Computed values

r2SCAN+SOC predicts that CZTS (P-42c) has a relative total energy (I-4 phase taken as zero) of 0.99 meV per atom.